| Formula | Theory | d_min (film–substrate) [Å] | Interface dipole [eV] |
|---|---|---|---|
| hexagonal Ho(10-11) deposited on cubic BAs(110) | r2SCAN+rVV10 | 2.47 | -1.71 |